We ran DD-r2SCANH with spin-orbit coupling on ordered In₀.₂₅Al₀.₇₅N (P4̄3m, cubic) and found that its computed band gap is 4.5 eV.